Computed values

BaLaNO3Si [#62], (1 0 0) surface by r²SCAN -> E_surf 1.13 J/m2
In7O24PdY8 [#2], (1 1 -1) surface by r²SCAN -> E_surf 1.26 J/m2
Rb2Se3V [#69], (0 1 0) surface by r²SCAN+rVV10 -> E_surf 0.18 J/m2
orthorhombic perovskite samarium scandate, (1 1 2) surface by r²SCAN -> E_surf 1.37 J/m2
alpha-Al4C4Si, (10-10) surface by r²SCAN -> E_surf 1.64 J/m2
SnO(SO4) [Pnna], (100) surface by r²SCAN -> E_surf 0.71 J/m2
Sr2Ca2GeTe2 [Fdd2], (101) surface by r²SCAN+rVV10 (remark: may be polar) -> E_surf 0.75 J/m2
Cu2La4Te3 [#12], (2 0 -3) surface by r²SCAN -> E_surf 0.70 J/m2
As16Cd7W [#23], (1 1 0) surface by r²SCAN+rVV10 (remark: perhaps lowered by a distortion) -> E_surf 0.62 J/m2
OsRuTe4 [#14], (0 1 0) surface by r²SCAN+rVV10 -> E_surf 1.23 J/m2
NiPtW [#62], (1 0 0) surface, treated as non-magnetic by r²SCAN -> E_surf 2.61 J/m2
Fe3Mn3Si2Zr4 [#187], (0001) surface by r²SCAN -> E_surf 2.33 J/m2
Nb10Ge7 [P-31m], (10-12) surface by r²SCAN -> E_surf 1.99 J/m2
Na3La(O2)3 [P1], (100) surface by r²SCAN (remark: may be polar) -> E_surf 0.66 J/m2
Mo2Ru2Ti3 [#166], (10-17) surface by r²SCAN -> E_surf 2.73 J/m2
Al2BInO6 [#62], (1 1 1) surface by r²SCAN (remark: may be polar) -> E_surf 1.62 J/m2
Ba3AgRu2O9 [P63/mmc], (0001) surface by r²SCAN -> E_surf 0.62 J/m2
Cs6Cu12Mo2ReS4ScSe12Te8Ti2 [#5], (0 0 1) surface by r²SCAN (remark: may be polar) -> E_surf 0.34 J/m2
Cd3Cs2S4 [#72], (0 0 1) surface by r²SCAN+rVV10 (remark: may be polar) -> E_surf 1.00 J/m2
Sc2ON [R-3m], (10-17) surface by r²SCAN -> E_surf 1.58 J/m2
AgAu3InPd5 [#12], (0 0 1) surface by r²SCAN -> E_surf 1.08 J/m2
CsGa(NH2)F3 [P212121], (010) surface by r²SCAN -> E_surf 0.16 J/m2
BeTeZr [#164], (0001) surface by r²SCAN+rVV10 -> E_surf 0.31 J/m2
AlCo2GeTa2 [#115], (0 0 1) surface by r²SCAN -> E_surf 2.32 J/m2